A neutral Te interstitial in SnGeTe2 in Pm (24-atom cell) was studied in PBEsol, where its calculated gap between filled and empty levels equals 0.000 eV.

Within r2SCAN, the neutral point defect V$_\text{Mo}$ in TiTaMo$_2$Si$_8$ in C222, No. 21 (24-atom cell, from the pure elements) is found to have a formation energy of 3.06 eV.